Computed values

With r²SCAN, we obtain for an O atom (bonded to 1 In, 1 Ga and 1 Zn; 3.69 Å from the defect) at interstitial H (charge -1; as H on metal; nearest metals Zn at 1.6 Å, Zn at 1.7 Å, In at 3.1 Å, In at 3.4 Å and Zn at 3.4 Å) in a-In–Ga–Zn–O with cation ratio In:Ga:Zn = 5:1:6 (remark: not checked against measurements; a learned potential made the glass; usually not the lowest form at this charge; includes a lasting rearrangement of the glass; without the cell's charged background, about 0.2 eV higher per unit of positive charge; with the core hole its sign may differ) an initial-state O 1s core-level shift (CLS) from the mean O binding energy in the defect-free film of -0.12 eV and an O 1s BE shift (initial state only, same atom, defective minus pristine) of 0.07 eV.
With r²SCAN, we obtain for an O atom (bonded to 1 In and 3 Ga; 3.78 Å from the defect) at interstitial H (charge +1; as a hydroxyl; nearest metals Ga at 2.4 Å, Ga at 2.5 Å, Ga at 2.7 Å, Ga at 2.7 Å and In at 3.5 Å) in amorphous In-Ga-O with In:Ga = 1:5 (remark: not checked against measurements; a learned potential made the glass; includes a lasting rearrangement of the glass; without the cell's charged background, about 0.2 eV higher per unit of positive charge; with the core hole its sign may differ) an initial-state O 1s core-level shift (CLS) from the mean O binding energy in the defect-free film of 0.46 eV and an O 1s BE shift (initial state only, same atom, defective minus pristine) of 0.05 eV.
With r²SCAN, we obtain for an O atom (bonded to 1 In and 3 Zn; 3.93 Å from the defect) at an O vacancy holding one H (charge -1; as H on metal; the missing O was bonded to 2 In and 2 Zn; nearest metals Zn at 1.8 Å, Zn at 2.0 Å, In at 2.3 Å, In at 2.7 Å and Zn at 3.4 Å) in amorphous In-Zn-O with In:Zn = 1:5 (remark: not checked against measurements; a learned potential made the glass; it may ionize in a larger cell; metals trap two of the electrons, and in HSE06 such forms are almost never as stable as charge +1; without the cell's charged background, about 0.2 eV higher per unit of positive charge; with the core hole its sign may differ) an initial-state O 1s core-level shift (CLS) from the mean O binding energy in the defect-free film of 0.02 eV and an O 1s BE shift (initial state only, same atom, defective minus pristine) of 0.00 eV.
With r²SCAN, we obtain for an O atom (bonded to 2 Ga and 1 Zn; 2.74 Å from the defect) at interstitial H (charge +1; as a hydroxyl; nearest metals Ga at 2.4 Å, Zn at 2.4 Å, Ga at 3.0 Å, Zn at 3.1 Å and Zn at 3.5 Å) in amorphous Ga-Zn oxide (Ga:Zn = 1:1) (remark: not checked against measurements; a learned potential made the glass; without the cell's charged background, about 0.2 eV higher per unit of positive charge; with the core hole its sign may differ) an initial-state O 1s core-level shift (CLS) from the mean O binding energy in the defect-free film of -0.57 eV and an O 1s BE shift (initial state only, same atom, defective minus pristine) of -0.22 eV.
With r²SCAN, we obtain for an O atom (bonded to 2 In and 1 Zn; 3.04 Å from the defect) at interstitial H (charge -1; as a hydroxyl; nearest metals Zn at 2.4 Å, Zn at 2.5 Å, In at 2.7 Å, In at 3.0 Å and Zn at 3.1 Å) in a-In–Ga–Zn–O with cation ratio In:Ga:Zn = 5:1:3 (remark: not checked against measurements; a learned potential made the glass; it may ionize in a larger cell; metals trap two of the electrons, and in HSE06 such forms are almost never as stable as charge +1; without the cell's charged background, about 0.2 eV higher per unit of positive charge; with the core hole its sign may differ) an initial-state O 1s core-level shift (CLS) from the mean O binding energy in the defect-free film of -0.26 eV and an O 1s BE shift (initial state only, same atom, defective minus pristine) of 0.22 eV.
With r²SCAN, we obtain for an O atom (bonded to 1 In, 1 Ga and 1 Zn; 3.66 Å from the defect) at interstitial H (charge -1; as a hydroxyl; nearest metals Zn at 2.6 Å, In at 2.7 Å, Ga at 3.4 Å, Ga at 3.5 Å and Zn at 3.6 Å) in underdense amorphous InGaZnO₄ of density 5.24 g/cm³ (remark: not checked against measurements; a learned potential made the glass; metals trap two of the electrons, and in HSE06 such forms are almost never as stable as charge +1; includes a lasting rearrangement of the glass; without the cell's charged background, about 0.2 eV higher per unit of positive charge; with the core hole its sign may differ) an initial-state O 1s core-level shift (CLS) from the mean O binding energy in the defect-free film of 0.37 eV and an O 1s BE shift (initial state only, same atom, defective minus pristine) of 0.43 eV.
Calculations on an O atom (bonded to 4 In; 2.58 Å from the defect) at an O vacancy holding one H (charge +1; as H on metal; the missing O was bonded to 2 In, 1 Ga and 1 Zn; nearest metals Ga at 1.7 Å, In at 2.2 Å, In at 2.3 Å, Zn at 2.7 Å and Ga at 3.2 Å) in a-In–Ga–Zn–O with cation ratio In:Ga:Zn = 3:1:1 with r²SCAN (remark: not checked against measurements; a learned potential made the glass; includes a lasting rearrangement of the glass; without the cell's charged background, about 0.2 eV higher per unit of positive charge; with the core hole its sign may differ) yield an initial-state O 1s core-level shift (CLS) from the mean O binding energy in the defect-free film of 0.48 eV and an O 1s BE shift (initial state only, same atom, defective minus pristine) of 0.30 eV.
With r²SCAN, we obtain for an O atom (bonded to 1 In and 2 Ga; 2.61 Å from the defect) at an O vacancy with one H 3.9 Å away (charge -1; as H on metal; the missing O was bonded to 1 In, 2 Ga and 1 Zn; the metals nearest to the vacant site are Ga at 1.8 Å, In at 2.0 Å, In at 2.2 Å, Zn at 2.5 Å and In at 3.2 Å) in a-In–Ga–Zn–O with cation ratio In:Ga:Zn = 1:2:1 (remark: not checked against measurements; a learned potential made the glass; the structure isn't a minimum in HSE06; metals trap two of the electrons, and in HSE06 such forms are almost never as stable as charge +1; without the cell's charged background, about 0.2 eV higher per unit of positive charge; with the core hole its sign may differ) an initial-state O 1s core-level shift (CLS) from the mean O binding energy in the defect-free film of -0.20 eV and an O 1s BE shift (initial state only, same atom, defective minus pristine) of -0.01 eV.
Calculations on an O atom (bonded to 2 In, 1 Ga and 1 Zn; 2.66 Å from the defect) at interstitial H (charge +1; as a hydroxyl; nearest metals Zn at 2.4 Å, Zn at 2.5 Å, In at 2.6 Å, Ga at 2.6 Å and Ga at 2.8 Å) in a-In–Ga–Zn–O with cation ratio In:Ga:Zn = 4:1:1 with r²SCAN (remark: not checked against measurements; a learned potential made the glass; without the cell's charged background, about 0.2 eV higher per unit of positive charge; with the core hole its sign may differ) yield an initial-state O 1s core-level shift (CLS) from the mean O binding energy in the defect-free film of 0.44 eV and an O 1s BE shift (initial state only, same atom, defective minus pristine) of 0.14 eV.
Calculations on an O atom (of a hydroxyl; neighbours Ga at 1.92 Å (which has 4 O), Zn at 2.05 Å (4 O), Zn at 2.16 Å (4 O); H at 1.005 Å; 1.01 Å from the defect) at an O vacancy holding two H (charge +2; as one H on metal and a hydroxyl; the missing O was bonded to 4 Zn; nearest metals Zn at 1.8 Å, Zn at 2.1 Å, Zn at 2.7 Å, Zn at 2.9 Å and Ga at 3.5 Å) in amorphous In-Ga-Zn oxide (In:Ga:Zn = 1:3:6) with r²SCAN (remark: not checked against measurements; a learned potential made the glass; without the cell's charged background, about 0.2 eV higher per unit of positive charge; with the core hole its sign may differ) yield an initial-state O 1s core-level shift (CLS) from the mean O binding energy in the defect-free film of 1.46 eV and an O 1s BE shift (initial state only, same atom, defective minus pristine) of 1.92 eV.
Calculations on an O atom (bonded to 2 Ga and 1 Zn; 2.61 Å from the defect) at interstitial H (charge -1; as H on metal; nearest metals Ga at 1.6 Å, Zn at 1.8 Å, Ga at 2.8 Å, Ga at 2.9 Å and In at 3.1 Å) in amorphous In-Ga-Zn oxide (In:Ga:Zn = 1:4:1) with r²SCAN (remark: not checked against measurements; a learned potential made the glass; usually not the lowest form at this charge; includes a lasting rearrangement of the glass; without the cell's charged background, about 0.2 eV higher per unit of positive charge; with the core hole its sign may differ) yield an initial-state O 1s core-level shift (CLS) from the mean O binding energy in the defect-free film of -0.20 eV and an O 1s BE shift (initial state only, same atom, defective minus pristine) of -0.30 eV.
With r²SCAN, we obtain for an O atom (bonded to 3 Ga; 3.82 Å from the defect) at interstitial H (charge -1; as H on metal; nearest metals Ga at 1.7 Å, Ga at 1.8 Å, Ga at 2.8 Å, Ga at 3.0 Å and Ga at 3.6 Å) in amorphous Ga-Zn-O with Ga:Zn = 5:1 (remark: not checked against measurements; a learned potential made the glass; usually not the lowest form at this charge; includes a lasting rearrangement of the glass; without the cell's charged background, about 0.2 eV higher per unit of positive charge; with the core hole its sign may differ) an initial-state O 1s core-level shift (CLS) from the mean O binding energy in the defect-free film of 0.70 eV and an O 1s BE shift (initial state only, same atom, defective minus pristine) of -0.01 eV.